Computed values

When rutile TiO2 with 1 Ti replaced by Mg and 2 by Sb in a supercell of 8 formula units (lowest-energy ordering found, stress-free Imm2 structure, ideal rutile setting with a ≤ b, clamped single-domain response at 0 K) is calculated with GGA-PBEsol (remark: the same calculation in r2SCAN+rVV10 missed its lab check; the cell is polar, so this may be a frozen ferroelectric's response; its symmetry isn't settled; undoped rutile TiO2 comes out much too soft), the permittivity between fields of ±1 MV/cm (along b) is 116, the polarization induced by 1 MV/cm (along b) is 10.17 μC/cm² and the energy density stored at 1 MV/cm (along b) is 3.36 J/cm³. When Dy-doped anatase TiO2 with 1 Dy on the Ti sublattice and 1 H at interstitial sites per 8 f.u. (lowest-energy configuration found, relaxed to zero stress, space group P1, parent anatase axes with a ≤ b, single domain at 0 K and constant strain) is calculated with GGA-PBEsol (remark: the same calculation in r2SCAN+rVV10 missed its lab check; the cell is polar, so this may be a frozen ferroelectric's response), the permittivity between fields of ±1 MV/cm (along b) is 70.9, the polarization induced by 1 MV/cm (along b, in the stiffer sense) is 5.70 μC/cm², the energy density stored at 1 MV/cm (along b, in the stiffer sense) is 2.50 J/cm³, the polarization induced by 1 MV/cm (along b, in the softer sense) is 6.69 μC/cm² and the energy density stored at 1 MV/cm (along b, in the softer sense) is 2.85 J/cm³. When rutile TiO2 ((111) film at +0.5% biaxial strain, space group C2/m, the ideal rutile cell's axes a ≤ b, single domain at 0 K and fixed strain) is calculated with LDA (remark: the same calculation in r2SCAN+rVV10 missed its lab check; undoped rutile TiO2 comes out much too soft), the permittivity between fields of ±1 MV/cm (normal to the film) is 232, the polarization induced by 1 MV/cm (normal to the film) is 20.43 μC/cm² and the energy density stored at 1 MV/cm (normal to the film) is 8.95 J/cm³. We ran GGA-PBEsol on rutile TiO2 with 1 Ti replaced by Bi and 1 by Ta in a supercell of 8 formula units (lowest-energy ordering found, stress-free Cm structure, ideal rutile setting with a ≤ b, clamped single-domain response at 0 K) (remark: the same calculation in r2SCAN+rVV10 missed its lab check; the cell is polar, so this may be a frozen ferroelectric's response; undoped rutile TiO2 comes out much too soft) and found that its permittivity between fields of ±1 MV/cm (along c) is 76.8, its polarization induced by 1 MV/cm (along c, in the stiffer sense) is 6.42 μC/cm², its energy density stored at 1 MV/cm (along c, in the stiffer sense) is 3.16 J/cm³, its polarization induced by 1 MV/cm (along c, in the softer sense) is 7.00 μC/cm² and its energy density stored at 1 MV/cm (along c, in the softer sense) is 3.55 J/cm³. We ran GGA-PBEsol on perovskite-phase SrSnO3 (film orientation (001), biaxial strain +2%, space group Pnma (No. 62), pseudocubic frame with a ≤ b, single domain, temperature 0 K, constant strain) (remark: not checked against measurements) and found that its permittivity between fields of ±1 MV/cm (normal to the film) is 17.0, its polarization induced by 1 MV/cm (normal to the film) is 1.42 μC/cm² and its energy density stored at 1 MV/cm (normal to the film) is 0.70 J/cm³. When Ruddlesden-Popper Sr5Ti4O13 (stress-free, space group Ccc2, the ideal Ruddlesden-Popper cell's axes a ≤ b, single domain at 0 K and fixed strain) is calculated with GGA-PBEsol (remark: the same calculation in r2SCAN+rVV10 missed its lab check; functionals disagree on whether it's polar; the soft mode is very sensitive to the pseudopotentials; seems to include a switch that may be irreversible; the cell is polar, so this may be a frozen ferroelectric's response), the permittivity between fields of ±1 MV/cm (along b) is 191, the polarization induced by 1 MV/cm (along b, in the stiffer sense) is 13.80 μC/cm², the energy density stored at 1 MV/cm (along b, in the stiffer sense) is 4.77 J/cm³, the polarization induced by 1 MV/cm (along b, in the softer sense) is 19.83 μC/cm² and the energy density stored at 1 MV/cm (along b, in the softer sense) is 4.70 J/cm³. We ran GGA-PBEsol on Y-doped anatase TiO2 with 1 Y on the Ti sublattice and 1 H at interstitial sites per 8 f.u. (lowest-energy configuration found, relaxed to zero stress, space group P1, parent anatase axes with a ≤ b, single domain at 0 K and constant strain) (remark: the same calculation in r2SCAN+rVV10 missed its lab check; the cell is polar, so this may be a frozen ferroelectric's response) and found that its permittivity between fields of ±1 MV/cm (along b) is 75.6, its polarization induced by 1 MV/cm (along b, in the stiffer sense) is 5.62 μC/cm², its energy density stored at 1 MV/cm (along b, in the stiffer sense) is 2.44 J/cm³, its polarization induced by 1 MV/cm (along b, in the softer sense) is 7.59 μC/cm² and its energy density stored at 1 MV/cm (along b, in the softer sense) is 3.04 J/cm³. When perovskite BaTiO3 with 1 Y and 1 Ta both substituting for Ti per 8 formula units (most stable arrangement identified, unstressed, Cm (No. 8), pseudo-cubic frame a ≤ b ≤ c, mechanically clamped monodomain at 0 K) is calculated with LDA (remark: the same calculation in r2SCAN+rVV10 missed its lab check; seems to include a switch that may be irreversible; the cell is polar, so this may be a frozen ferroelectric's response), the permittivity between fields of ±1 MV/cm (along b) is 201, the polarization induced by 1 MV/cm (along b, in the stiffer sense) is 5.40 μC/cm², the energy density stored at 1 MV/cm (along b, in the stiffer sense) is 2.44 J/cm³, the polarization induced by 1 MV/cm (along b, in the softer sense) is 29.97 μC/cm² and the energy density stored at 1 MV/cm (along b, in the softer sense) is 4.69 J/cm³. When rutile TiO2 with 1 Si for Ti in 8 formula units ((101) film clamped to the lattice of IrO2, space group P-1, the ideal rutile cell's axes, single domain at 0 K and fixed strain) is calculated with GGA-PBEsol (remark: the same calculation in r2SCAN+rVV10 missed its lab check; undoped rutile TiO2 comes out much too soft), the permittivity between fields of ±1 MV/cm (normal to the film) is 129, the polarization induced by 1 MV/cm (normal to the film) is 11.32 μC/cm² and the energy density stored at 1 MV/cm (normal to the film) is 5.37 J/cm³. We ran GGA-PBEsol on perovskite-phase CaTiO3 ((001) film clamped to the lattice of SrMoO3, space group Pmn21, pseudocubic axes a ≤ b, single domain at 0 K and fixed strain) (remark: the same calculation in r2SCAN+rVV10 missed its lab check; the cell is polar, so this may be a frozen ferroelectric's response; r2SCAN+rVV10 overestimates undoped CaTiO3's permittivity) and found that its permittivity between fields of ±1 MV/cm (normal to the film) is 47.0, its polarization induced by 1 MV/cm (normal to the film) is 4.07 μC/cm² and its energy density stored at 1 MV/cm (normal to the film) is 2.03 J/cm³. When Ruddlesden-Popper Sr3Ti2O7 ((001) film at +1% biaxial strain, space group I4/mmm, the ideal Ruddlesden-Popper cell's axes a ≤ b, single domain at 0 K and fixed strain) is calculated with LDA (remark: the same calculation in r2SCAN+rVV10 missed its lab check; functionals disagree on whether it's polar; its symmetry isn't settled), the permittivity between fields of ±1 MV/cm (normal to the film) is 25.0, the polarization induced by 1 MV/cm (normal to the film) is 2.12 μC/cm² and the energy density stored at 1 MV/cm (normal to the film) is 1.06 J/cm³. When Sr-site-substituted SrTiO3 in the perovskite structure (3 Ba per 4 f.u.) (lowest arrangement found, (001) film clamped to the lattice of SrVO3, space group P4mm, pseudocubic axes a ≤ b, single domain at 0 K and fixed strain) is calculated with r²SCAN+rVV10 with PBEsol's Born charges and ε∞ (remark: this method missed its lab check; functionals give different forms of the perovskite cell; for one orientation of the dopants; the cell is polar, so this may be a frozen ferroelectric's response; omits the quantum motion that keeps real SrTiO3 non-polar), the permittivity between fields of ±1 MV/cm (normal to the film) is 18.3, the polarization induced by 1 MV/cm (normal to the film, in the stiffer sense) is 1.52 μC/cm² and the energy density stored at 1 MV/cm (normal to the film, in the stiffer sense) is 0.75 J/cm³.